We ran rev-vdW-DF2 on the band of the wag of NH2 bonded to Hf and Si (the 3rd highest in wavenumber of 3 such; one mode per cell) at the reacting site before the step N-HfCl3* + NH3 → N-HfCl2(NH2)* + HCl (earlier: HfCl4 binds at N-H and loses Cl as HCl) on β-phase Si3N4 (0001) surface with areal densities of 6.0 NH2/nm² and 6.0 NH/nm² (supercell cross-section 1.5 nm²) (remark: such values missed their lab check in r2SCAN+rVV10; less sure, as it couples to atoms that were held) and found that its harmonic wavenumber is 721 cm⁻¹.

We ran DFT-PBEsol on the band of the Si-H stretch of SiH3 bonded to O (the higher in wavenumber of 2 such; one mode per cell) at the reacting site before the step O-H* + O-SiH3* → (O)2SiH2* + H2 (earlier: SiH3(NiPr2) binds at O-H and loses NiPr2 as HNiPr2) on amorphous SiO2 with 4.1 OH/nm² (supercell cross-section 1.5 nm²) (remark: such values missed their lab check in r2SCAN+rVV10; one small patch, and a learned potential made the glass) and found that its harmonic wavenumber is 2174 cm⁻¹.

We ran RPBE at r²SCAN's lattice on a pair made of a hydrogen interstitial and a vacancy in Si (charge 0, Cs symmetry, local vibrational mode: the 3rd highest of 3, a bend or wag of H across its bond to Si) and found that its vibrational wavenumber in the harmonic approximation using a cell with 64 sites and a single k point is 559 cm⁻¹.

When C on O's site next to Si on Hf's site in HfZrO4 in Pc (polar orthorhombic phase, Hf and Zr in alternate (001) planes, charge +4, at a 4-fold site of O, C1 symmetry, local vibrational mode: the 3rd highest of 5, mainly a stretch of O-Si) is calculated with DFT-r2SCAN (remark: its lab check passed, but had no case like this), the harmonic wavenumber is 901 cm⁻¹, the harmonic frequency with the defect's ²⁸Si replaced by ³⁰Si is 891 cm⁻¹ and the harmonic vibrational frequency with ¹⁸O substituted for ¹⁶O at an O site 1.66 Å from the defect Si atom is 868 cm⁻¹.

We ran PBEsol at r²SCAN's lattice on a pair made of a germanium substitutional on indium and a carbon substitutional on oxygen in bixbyite In2O3 (charge +3, C1 symmetry, local vibrational mode: the 3rd highest of 4) (remark: its lab check passed, but had no case like this) and found that its harmonic wavenumber is 816 cm⁻¹.

When the band of the symmetric C-H stretch of CH3 bonded to N (5 modes per cell) at the reacting site after the step N-H* + Hf(NMe2)4 → N-Hf(NMe2)3* + HNMe2 on (10-10) surface of AlN with one NH2 group bonded to each outermost aluminum and one hydrogen atom to each outermost nitrogen (supercell cross-section 0.9 nm²) is calculated with rev-vdW-DF2 (remark: the product may have lower forms), the ω_harm (intensity-weighted mean) is 2822 cm⁻¹.

We ran RPBE at r²SCAN's lattice on a pair made of a hydrogen interstitial and a hafnium vacancy defect in baddeleyite-type HfO2 (charge -1, at a 3-fold site of O, C1 symmetry, local vibrational mode: the 2nd highest of 3, shared by the defect's O and H) (remark: its lab check passed, but had no case like this; the structure may be metastable in r2SCAN; the structure changed as it relaxed) and found that its harmonic wavenumber is 883 cm⁻¹.

We ran rev-vdW-DF2 on the band of the bend of OH bonded to two Al (the highest in wavenumber of 3 such; 8 modes per cell) at the reacting site before the step O-H* + HfI4 → O-HfI3* + HI on hydroxylated α-Al2O3(0001) surface with 15.3 bridging OH groups per nm² (supercell cross-section 1.4 nm²) (remark: such values missed their lab check in r2SCAN+rVV10) and found that its ω_harm (intensity-weighted mean) is 908 cm⁻¹.

When C on O's site next to interstitial H in beta-Ga2O3 in C2/m (charge +1, at a 3-fold site of O, C1 symmetry, local vibrational mode: the 2nd highest of 4, a bend or wag of H across its bond to O) is calculated with HSE06 at r²SCAN's lattice, the vibrational wavenumber in the harmonic approximation using a cell with 80 sites and a single k point is 1387 cm⁻¹.

We ran DFT-r2SCAN on a pair made of an oxygen interstitial and a carbon antisite on the silicon site in 4H-SiC in P6_3mc (4H polytype, charge 0, C1 symmetry, local vibrational mode: the highest of 6, an asymmetric C-O-Si stretch) and found that its harmonic wavenumber is 1228 cm⁻¹, its harmonic vibrational frequency with ¹⁸O substituted for ¹⁶O at the defect O atom is 1188 cm⁻¹ and its harmonic vibrational frequency with carbon-13 substituted for carbon-12 at a neighbouring site 1.41 Å from the defect's oxygen atom is 1213 cm⁻¹.

When gaseous SbO2Br (name: bromodioxoantimony) is calculated with ωB97X-D3(BJ), the harmonic frequency ω_1 (of 6 modes, lowest first) is 148 cm⁻¹, the harmonic frequency ω_2 (of 6 modes, lowest first) is 163 cm⁻¹, the harmonic frequency ω_3 (of 6 modes, lowest first) is 206 cm⁻¹, the harmonic frequency ω_4 (of 6 modes, lowest first) is 291 cm⁻¹, the harmonic frequency ω_5 (of 6 modes, lowest first) is 870 cm⁻¹ and the harmonic frequency ω_6 (of 6 modes, lowest first) is 928 cm⁻¹.

We ran HSE06 at r²SCAN's lattice on Fe on Ga's site next to Si on Ga's site in wurtzite GaN in P63mc (charge +1, C1 symmetry, local vibrational mode: the 3rd highest of 7) (remark: may lie within the host's longitudinal optical band) and found that its harmonic wavenumber is 778 cm⁻¹.

When the band of the bend of H bonded to two Ge (mixed with the bend of GeH bonded to two Ge; the lower in wavenumber of 2 such; one mode per cell) at the reacting site after the step H* + H* → H2(g) (with both atoms from the first of two neighbouring top atoms that aren't dimerised (GeH-H and GeH-H); each site atom also has an outer H) on Ge(001)-(2×1):H surface (supercell cross-section 2.6 nm²) is calculated with r²SCAN+rVV10 (remark: the product may have lower forms), the harmonic wavenumber is 535 cm⁻¹ and the harmonic vibrational frequency upon H-to-D isotopic substitution is 378 cm⁻¹.

We ran ωB97X-D3(BJ) on gaseous InFI2⁻ (doublet, anion of: fluorodiiodoindium) and found that its harmonic frequency ω_1 (of 6 modes, lowest first) is 41 cm⁻¹, its harmonic frequency ω_2 (of 6 modes, lowest first) is 96 cm⁻¹, its harmonic frequency ω_3 (of 6 modes, lowest first) is 98 cm⁻¹, its harmonic frequency ω_4 (of 6 modes, lowest first) is 166 cm⁻¹, its harmonic frequency ω_5 (of 6 modes, lowest first) is 186 cm⁻¹ and its harmonic frequency ω_6 (of 6 modes, lowest first) is 493 cm⁻¹.

When the band of the bend of GeH bonded to three Si (2 modes per cell) at the reacting site after the step Si-H* + MoO2Cl2 → Si-MoO2Cl* + HCl on H:Si0.5Ge0.5(100)-2×1 with both atoms of every dimer singly H-terminated (supercell cross-section 1.2 nm²) is calculated with r²SCAN+rVV10 (remark: one random arrangement of the alloy; the product may have lower forms), the ω_harm (intensity-weighted mean) is 565 cm⁻¹ and the harmonic vibrational frequency upon H-to-D isotopic substitution is 403 cm⁻¹.

When gaseous AsF2⁺ (singlet, cation of: arsenic difluoride) is calculated with ωB97X-D3(BJ), the harmonic frequency ω_1 (of 3 modes, lowest first) is 308 cm⁻¹, the harmonic frequency ω_2 (of 3 modes, lowest first) is 837 cm⁻¹ and the harmonic frequency ω_3 (of 3 modes, lowest first) is 854 cm⁻¹.

When a pair made of an oxygen substitutional on phosphorus and a cadmium substitutional on indium in InP (charge 0, C3v symmetry, local vibrational mode: the highest of 2, 2-fold degenerate) is calculated with DFT-r2SCAN (remark: the structure may be metastable in r2SCAN), the harmonic wavenumber is 389 cm⁻¹, the vibrational wavenumber in the harmonic approximation using a cell with 64 sites and a single k point is 391 cm⁻¹ and the harmonic vibrational frequency with ¹⁸O substituted for ¹⁶O at the defect O atom is 369 cm⁻¹.

When a pair made of a hydrogen interstitial and a nitrogen substitutional on oxygen in ZnO (charge 0, Cs symmetry, local vibrational mode: the 2nd highest of 3, a bend or wag of H across its bond to N) is calculated with DFT-r2SCAN, the harmonic wavenumber is 814 cm⁻¹, the harmonic LVM frequency ω after D-for-H substitution at the defect is 607 cm⁻¹ and the harmonic vibrational frequency with the defect's ¹⁴N replaced by ¹⁵N is 813 cm⁻¹.

We ran DFT-r2SCAN on a pair made of a hydrogen interstitial and a chlorine substitutional on oxygen in monoclinic ZrO2 (charge 0, at a 3-fold site of O, C1 symmetry, local vibrational mode: the highest of 3) and found that its harmonic wavenumber is 1525 cm⁻¹, its vibrational wavenumber in the harmonic approximation using a cell with 72 sites and a single k point is 1506 cm⁻¹ and its harmonic LVM frequency ω after D-for-H substitution at the defect is 1091 cm⁻¹.

We ran rev-vdW-DF2 on the band of the bend of NH bonded to C and two Cu (the 2nd highest in wavenumber of 4 such; one mode per cell) at the reacting site after the step aniline → NHPh* + H* (aniline dissociates at a bond to H) on clean Cu(111) (supercell cross-section 0.9 nm²) (remark: such values missed their lab check in r2SCAN+rVV10; the product may have lower forms) and found that its harmonic wavenumber is 567 cm⁻¹.

We ran r²SCAN+rVV10 on the band of the bend of OH bonded to Ga (the lower in wavenumber of 2 such; one mode per cell) on amorphous InGaZnO4 with 6.9 OH per nm² (1.2 nm² cell) (remark: such values missed their lab check in r2SCAN+rVV10; one small patch, and a learned potential made the glass) and found that its harmonic wavenumber is 821 cm⁻¹.

When gaseous RuOBr2 (name: dibromooxoruthenium) is calculated with ωB97X-D3(BJ) (remark: a ground state's spin is unsure), the harmonic frequency ω_1 (of 6 modes, lowest first) is 75 cm⁻¹, the harmonic frequency ω_2 (of 6 modes, lowest first) is 134 cm⁻¹, the harmonic frequency ω_3 (of 6 modes, lowest first) is 184 cm⁻¹, the harmonic frequency ω_4 (of 6 modes, lowest first) is 285 cm⁻¹, the harmonic frequency ω_5 (of 6 modes, lowest first) is 333 cm⁻¹ and the harmonic frequency ω_6 (of 6 modes, lowest first) is 1088 cm⁻¹.

When gaseous SiF2Cl⁺ (singlet, cation of: chlorodifluorosilyl radical) is calculated with ωB97X-D3(BJ), the harmonic frequency ω_1 (of 6 modes, lowest first) is 235 cm⁻¹, the harmonic frequency ω_2 (of 6 modes, lowest first) is 301 cm⁻¹, the harmonic frequency ω_3 (of 6 modes, lowest first) is 314 cm⁻¹, the harmonic frequency ω_4 (of 6 modes, lowest first) is 639 cm⁻¹, the harmonic frequency ω_5 (of 6 modes, lowest first) is 1039 cm⁻¹ and the harmonic frequency ω_6 (of 6 modes, lowest first) is 1156 cm⁻¹.